First-principles data

θ-Al2O3 (space group C2/m, no. 12), aluminum monovacancy, q = +1, S = 1, 4-coordinate Al site, mean Al–O distance 1.77 Å, near-C1 symmetry by HSE06 hybrid DFT (remark: the state is in doubt) → combined contribution of all aluminum atoms to the net spin magnetisation -0.01 electrons, combined contribution of all oxygen atoms to the net spin magnetisation 2.01 electrons